crystal, space group, case, theory, total energy per atom referenced to zero strain [meV per atom], uniaxial normal stress (compression negative) [GPa]
CaF2, Fm-3m, "+1.5% uniaxial strain along [110], other dimensions held", PET-OMAD-S (machine-learned potential), 1.289, 2.043